First-principles data

| crystal | symmetry | system | method | remark | result |
|---|---|---|---|---|---|
| clean Mo(110) | - | reaction SiH3(NiPr2) → SiH3* + NiPr2* (SiH3(NiPr2) = (diisopropylamino)silane), 1.12 nm² cell | r2SCAN+rVV10 | - | Bader charge of the reacting Mo atom at the transition state 0.44 e; Bader charge of the reacting Si atom at the transition state 1.32 e; Bader charge of the reacting N atom at the transition state -1.12 e |
| a single C adatom on bare tetragonal W2N(001), of the β-Mo2N type | - | - | RPBE | the same calculation in r2SCAN+rVV10 missed its lab check on barriers; the adatom is metastable, as it's lower once it enters or rearranges the surface; the surface is metastable, as it has a lower form | adatom migration barrier for hopping in the most favorable direction 1.124 eV |
| sinoite (disilicon dinitride oxide) | - | B–H complex (B<sub>Si</sub>–H<sub>i</sub>), charge -1, spin 1/2, about C1 symmetry, nucleus: B with 1 O at 1.48 Å and 3 N at 1.59 to 1.61 Å, part of the defect, 2.97 Å from the atom with the most spin | r2SCAN on HSE06 geometries | this charge is never the stable one | nuclear quadrupole coupling constant of ¹¹B 0.26 MHz; local spin population from Voronoi analysis 0.000 electrons |
| zinc-blende boron phosphide | - | C at the B position (C<sub>B</sub>), neutral, 1 unpaired electron | DFT-PBEsol | from a small supercell, whose images affect the defect strongly; sensitive to a small gap between the defect's levels | C self-force constant (same in all directions) 17.6 eV/Å² |
| [WO<sub>2</sub>Cl(OH)<sub>2</sub>(H<sub>2</sub>O)]− in water | - | distorted octahedral, singlet | B3LYP-D4/C-PCM with no outer waters | - | W-Cl distance 2.648 angstrom; W–oxo bond length 1.741 angstrom; bond distance between tungsten and the hydroxyl oxygen 1.948 angstrom; bond length R(W–OH₂) 2.444 angstrom |
| gas-phase dissociative ionization e⁻ + GaCl2(SMe) → GaCl2 + SMe⁺ + 2 e⁻ | - | - | ωB97M-V//ωB97X-D3(BJ) | not checked against measurements | thermochemical threshold at 0 K 12.44 eV |
| beta-Si3N4 | P63/m | B on Si's site next to C on N's site, charge +2, C1 symmetry, local vibrational mode: the 2nd highest of 3 | DFT-r2SCAN | - | fractional contribution of the defect's boron atom to the kinetic energy of the mode 0.52; fraction of the mode's kinetic energy on one N atom 1.47 Å from the defect B atom 0.21; fraction of the mode's kinetic energy on one N atom 1.48 Å from the defect B atom 0.07; fraction of the mode's kinetic energy on one N atom 1.52 Å from the defect B atom 0.03; angle between the c axis and the displacement of the defect B atom 69 ° |
| amorphous Al2O3 with 7.2 OH per nm² | - | Cl atom (bonded to Ge; Cl-Ge 2.23 Å) of intact adsorbed GeCl4, coverage 0.90 per nm² | r2SCAN ΔSCF on r2SCAN+rVV10 geometries | not checked against measurements; one small patch, and a learned potential made the glass; the surface is metastable, as it has a lower form; a bond of the surface opens | E<sub>B</sub>(Cl 2p3/2) − E<sub>B</sub>(Cl 2p3/2, Cl bonded to Ge in GeCl<sub>4</sub> gas) -2.74 eV; Cl 2p3/2 initial-state shift vs. Ge-bound Cl in GeCl<sub>4</sub>(g) -1.73 eV; electronic relaxation part of the chlorine 2p3/2 XPS shift, referenced to Cl attached to Ge in GeCl<sub>4</sub> vapour -1.01 eV |
| P42/nmc-phase ZrO<sub>2</sub> (tetragonal) | - | clamped to the polar phase's (111) plane at 0% biaxial strain, in its own lowest orientation | DFT (LDA) | not checked against measurements | shortest edge length of the pseudo-cubic unit cell 5.032 angstrom; length of the middle pseudocubic axis 5.034 angstrom; largest pseudocubic lattice parameter 5.132 angstrom |
| clean W(110) | - | bis(cyclopentadienyl)dimethylhafnium adsorbed on a full inhibitor layer of acetylacetone (enol) (bound by Hacac → C5H7O2* + ½ H2; 2.7 per nm²), less one molecule per cell,, 1.48 nm² cell | transition-state theory on rev-vdW-DF2//r2SCAN+rVV10 | not checked against measurements; with estimated vibrations | Arrhenius activation energy of molecular desorption at 250 °C 1.74 eV; 150 °C rate constant for desorption as the intact molecule, as log10(k/s⁻¹) -0.4; 250 °C rate constant for desorption as the intact molecule, as log10(k/s⁻¹) 3.6; 350 °C rate constant for desorption as the intact molecule, as log10(k/s⁻¹) 6.2 |
| RuCp2 adsorbed on TiN(111), with a full layer of NH in the places of the next N | - | coverage 1.08 per nm², intact | r2SCAN+rVV10 | an idealized termination | nearest nonbonded approach of adsorbate C to surface H 2.49 angstrom |
| amorphous InGaZnO<sub>4</sub> generated with a cooling rate of 270 K/ps | - | Ga atom (bonded to 4 O; 2.48 Å from the defect) at an O vacancy (charge +2; the missing O was bonded to 1 In, 1 Ga and 1 Zn; nearest metals Zn at 2.0 Å, In at 2.3 Å, Ga at 2.5 Å, Zn at 3.1 Å and In at 3.3 Å) | HSE06 on r2SCAN geometries | such values missed their lab check; a learned potential made the glass | ⁷¹Ga quadrupolar coupling constant C_Q -22.8 MHz |
| amorphous mixed oxide of indium, gallium and zinc in the atomic proportions 4:1:1 | - | In atom (bonded to 5 O; 3.55 Å from the defect) at interstitial H (charge -1; as a hydroxyl; nearest metals Zn at 2.3 Å, In at 2.5 Å, In at 2.6 Å, In at 2.6 Å and In at 2.8 Å) | LAK on r2SCAN geometries | such values missed their lab check, which had only other elements; a learned potential made the glass; it may ionize in a larger cell; metals trap two of the electrons, and in HSE06 such forms are almost never as stable as charge +1 | ¹¹⁵In nuclear quadrupole coupling constant (C_Q) -224 MHz |
| methylated amorphous SiO<sub>2</sub> with 2.8 × 10¹⁴ Si-CH<sub>3</sub>/cm² and 1.4 × 10¹⁴ OH/cm² (SiOCH model) | - | bis(2,4-dimethylpentadienyl)ruthenium adsorbed on a full inhibitor layer of acetic acid (bound by AcOH + OH* → C2H3O2* + H2O; 0.7 per nm²), 1.45 nm² cell, gas at 10 Pa | transition-state theory on optB88-vdW//r2SCAN+rVV10 | not checked against measurements; one patch of a glass that a learned potential made; the slab may have a lower form; with estimated vibrations | log10 of the equilibrium site occupancy (fraction of sites) by the intact molecule at 250 °C, neglecting reactions -7.8 |
| gas-phase reaction cyclo[CH(SiCl3)CHCHCHCH] → cyclo[C(SiCl3)CHCHCHCH] + H | - | - | r2SCAN+rVV10//PBE0-D3(BJ) | not checked against measurements | 298 K enthalpy of reaction 328.5 kJ mol⁻¹ |
| O vacancy decorated with 2 H atoms near the amorphous HfO<sub>2</sub>/amorphous InGaZnO<sub>4</sub> interface | - | 2.4 Å into the amorphous InGaZnO4 from interface 1 | DFT-HSE06 | one site in one model; one charge is only metastable; the glass itself may hold the carrier; the passivant doesn't stay bonded at the defect; includes a wider rearrangement of the stack; this method missed its lab check | (+4/+2) charge transition level above the VBM of amorphous InGaZnO<sub>4</sub> 3.10 eV |
| H/Ge(110) (H-capped everywhere but the reacting site) | - | band of the Si-C stretch of CH3 bonded to Si (mixed with the wag of SiH2 bonded to C and Ge; one mode per cell) at the reacting site after the step SiH3CH3(g) → SiH2CH3* + H* (at two bonded surface atoms (bare Ge and bare Ge)), 1.4 nm² cell | rev-vdW-DF2 | the product may have lower forms | ⟨d⟩ of the stretching bonds 1.883 angstrom |
| amorphous HfO<sub>2</sub> with 6.7×10¹⁴ OH/cm² | - | reaction O-H* + HfCp(NMe2)3 → O-Hf(C5H5)(NMe2)2* + HNMe2 (HfCp(NMe2)3 = (cyclopentadienyl)tris(dimethylamido)hafnium) at a full inhibitor layer of benzenethiol (bound by PhSH + OH* → C6H5S* + H2O; 4.2 per nm²), less one molecule per cell,, 1.19 nm² cell, gas at 10 Pa | transition-state theory on optB88-vdW//r2SCAN+rVV10 | not checked against measurements; a surface atom is drawn up, over an unknown barrier; from a constrained structure, not a true saddle; one patch of a glass that a learned potential made; the true top may be higher; with estimated vibrations | Arrhenius parameter E<sub>a</sub> for the rate constant from the adsorbed state at 250 °C 0.90 eV; decadic logarithm of the rate coefficient in s⁻¹ for reaction out of the adsorbed state at 250 °C -0.6; log10 of the backward rate constant (s⁻¹) at 250 °C 7.6; log10 γ (γ = reaction probability per collision) at 250 °C -9.5 |
| coherent periodic TiO<sub>2</sub>/SnO<sub>2</sub> multilayer in the anatase structure with (100)-oriented layers | - | 1 and 1 cation planes in turn, stress-free | HSE06 on r2SCAN+rVV10 geometries | not checked against measurements | energy relative to 0.5 anatase TiO2 + 0.5 rutile SnO2 184.2 meV per formula unit |
| 3C-silicon carbide | - | W at the C position (W<sub>C</sub>), in the growth that favours it most, with chemical potentials relative to the elements of -0.15 eV for W and -0.2 eV for C | r2SCAN with HSE06 band edges + a polaron self-interaction correction | not checked against measurements | formation energy in the +1 charge state with the Fermi level at the valence band maximum 7.04 eV |
| the reaction SiCl3* → SiCl2* + Cl* on Si-terminated TiSi(210) (axes b < c < a) | - | - | RPBE//rev-vdW-DF2 | not checked against measurements | energy of reaction with all species adsorbed separately -0.04 eV |
| cobalt monosilicide (CoSi) | P2<sub>1</sub>3, No. 198 | interstitial Co (Co<sub>i</sub>), in an open site, not as a dumbbell, lowest such form found | DFT-r2SCAN | - | Ω<sub>rel</sub> (supercell size: 128 sites) 18.2 Å^3; Bader charge on the interstitial Co atom -1.71 e; magnetic moment of the interstitial Co atom 0.84 μB |
| amorphous mixed oxide of indium, gallium and zinc in the atomic proportions 1:1:2 | - | O atom (bonded to 4 Zn; 2.91 Å from the defect) at an O vacancy holding two H (charge +2; as one H on metal and a hydroxyl; the missing O was bonded to 2 In and 2 Zn; nearest metals In at 2.0 Å, Zn at 2.5 Å, In at 2.8 Å, Zn at 3.1 Å and Zn at 3.5 Å) | DFT-r2SCAN | such values missed their lab check; a learned potential made the glass; the sign means little, as η is near 1 | ¹⁷O quadrupolar coupling constant C_Q 2.48 MHz; quadrupole asymmetry parameter η 1 |
| neutral Li atom interacting with a neutral Se atom in vacuum | - | lowest electronic state found, relative to the separate atoms | scalar-relativistic Hartree-Fock | not checked against measurements | pair interaction energy at an interatomic distance of 1.4 Å 4.965 eV; pair interaction energy at an interatomic distance of 1.5 Å 2.888 eV; pair interaction energy at an interatomic distance of 1.6 Å 1.426 eV; pair interaction energy at an interatomic distance of 1.8 Å -0.450 eV; pair interaction energy at an interatomic distance of 2 Å -1.477 eV |
| amorphous organosilicate dielectric (SiCOH) containing one -CH3 group per silicon atom (simulated as Si<sub>22</sub>C<sub>22</sub>O<sub>33</sub>H<sub>66</sub>) | - | one NH3 molecule, at one cell's lowest site, centred 1.94 Å from the nearest atom of the undisturbed glass, closest contact H to H 2.29 Å, at rest | r2SCAN+rVV10 | the glass is a bond-switching model | harmonic vibrational frequency of the guest's 7th highest mode with the glass atoms frozen 280 cm^-1; harmonic vibrational frequency of the guest's 8th highest mode with the glass atoms frozen 240 cm^-1; harmonic vibrational frequency of the guest's 9th highest mode with the glass atoms frozen 210 cm^-1; harmonic vibrational frequency of the guest's 10th highest mode with the glass atoms frozen 130 cm^-1; harmonic vibrational frequency of the guest's 11th highest mode with the glass atoms frozen 100 cm^-1 |
| aluminum nitride (AlN) | - | K at the Al position (K<sub>Al</sub>), charge -2, no free-carrier scattering, 1e20 defects/cm³, averaged over directions | PBEsol (partly with r2SCAN force constants) + T-matrix and Boltzmann transport | the same calculation in r2SCAN missed its lab check on dopants that give free carriers; the defect's scattering is probably a little low | LTC at 300 K with the defect modelled solely by changes in interatomic force constants 117 W m⁻¹ K⁻¹ |
| β-Ga2O3 | C2/m | interstitial C, net spin 0 μB at charge 0 and 1 μB at charge -1, in a metastable form at charge 0 | DD-r2SCAN | a lower electronic state was found; one vibration describes it poorly; such barriers missed their lab check, and real ones can be far lower | electron capture barrier E<sub>b</sub> (classical, CCD, initial charge state q = 0) 1.86 eV |
| reaction Ir(cod)Cp(g) + 7/6 HCHO(g) → Ir(s) + 17/6 CpH(g) + 7/6 H2O(g) | - | cod: 1,5-cyclooctadiene | r2SCAN+rVV10//rev-vdW-DF2 | this method missed its lab check, putting depositions too far uphill | E<sub>elec</sub>(products) − E<sub>elec</sub>(reactants) 0.06 eV; reaction free energy ΔG(T = 200 °C, p<sub>i</sub> = 1 bar for each gas) -1.66 eV; reaction free energy ΔG(T = 300 °C, p<sub>i</sub> = 1 bar for each gas) -1.99 eV; reaction free energy ΔG(T = 400 °C, p<sub>i</sub> = 1 bar for each gas) -2.32 eV |
| amorphous mixed oxide of indium, gallium and zinc in the atomic proportions 1:2:1 | - | Ga atom (bonded to 4 O; 3.14 Å from the defect) at an O vacancy holding two H (charge +2; as one H on metal and a hydroxyl; the missing O was bonded to 1 In, 2 Ga and 1 Zn; nearest metals Ga at 1.7 Å, Ga at 2.2 Å, In at 2.4 Å, Zn at 2.5 Å and Zn at 3.6 Å) | HSE06 on r2SCAN geometries | such values missed their lab check; a learned potential made the glass | ⁷¹Ga quadrupolar coupling constant C_Q -9.0 MHz |
| V_O near the a-HfO<sub>2</sub>/a-In<sub>3</sub>GaZn<sub>2</sub>O<sub>8</sub> interface | - | 0.5 Å into the amorphous In3GaZn2O8 from interface 2, total charge 0, reaction: the O vacancy + H2 → 2 H on its cations | r2SCAN+rVV10 + transition-state theory with a kT/h prefactor | one path at one site in one model; may include a change elsewhere in the stack; a lower spin state wasn't relaxed; not checked against measurements | log10 k_−1 (k_−1 in s⁻¹, reverse step, ZPE-corrected) at 125 °C 0.2; log10 k_−1 (k_−1 in s⁻¹, reverse step, ZPE-corrected) at 400 °C 5.6 |
| the aqueous conversion of [TiO(C2H4O2)(H2O)4]²⁺ (distorted octahedral, singlet, ligand bound by 1 carboxyl O, protonated at carboxyl O) to [TiO(C2H4O2)(H2O)5]²⁺ (pentagonal bipyramidal, singlet, ligand bound by 1 carboxyl O, protonated at carboxyl O) | - | balanced by liquid water; ligand, in any protonation state: acetate | PBE0-D3(BJ)/SMD//B3LYP-D4 with no outer waters | not checked against measurements | standard Gibbs energy difference (products − reactants) at 25 °C 34.5 kJ mol⁻¹ |
| gas-phase dissociative ionization e⁻ + SiH(NHtBu)2 → Si(NHtBu)2 + H⁺ + 2 e⁻ | - | - | PBE0-D3(BJ)//ωB97X-D3(BJ) | not checked against measurements | thermochemical threshold at 0 K 15.41 eV |